Calculated properties

a Si vacancy with added H near the interface of SiO2 on Si0.75Ge0.25(001) strained to Si, 0.9 Å into the Si0.75Ge0.25 from interface 1 / TASK (remark: one site in one model; one charge is only metastable; the passivant doesn't stay bonded at the defect; the defect moves or rebonds away from this site; includes a wider rearrangement of the stack; the same calculation in HSE06 missed its lab check) / +1/0 trap level above the Si0.75Ge0.25 valence band edge: -0.24 eV
a Ge vacancy near the interface of HfO2/SiO2 on Si0.75Ge0.25(001) strained to Si, 1.7 Å into the Si0.75Ge0.25 from interface 4, the lower (001) face of Si0.75Ge0.25 against SiO2, at a site bonded to 4 Si / hybrid DFT (HSE06) (remark: one site in one model; one charge is only metastable; the defect moves or rebonds away from this site; its rebonding leaves an atom further out short of a bond; not converged with the cell's size; this method missed its lab check) / +2/+1 trap level above the Si0.75Ge0.25 valence band edge: -0.24 eV / E_CBM(Si0.75Ge0.25) − ε(+2/+1): 1.15 eV / (+2/+1) charge transition level above the a-HfO2 VBM: 3.26 eV / EC − Et (+2/+1, a-HfO2): 2.30 eV / (+2/+1) charge transition level above the a-SiO2 VBM: 3.83 eV / EC − Et (+2/+1, a-SiO2): 3.65 eV
Te on Si's site near the interface of pseudomorphic Si0.75Ge0.25 on Si(001), 2.0 Å into the Si from interface 1, at a site bonded to 4 Si / DFT (r2SCAN) (remark: one site in one model; the same calculation in HSE06 missed its lab check) / +2/+1 trap level above the Si0.75Ge0.25 valence band edge: 0.19 eV / +1/0 trap level above the Si0.75Ge0.25 valence band edge: 0.43 eV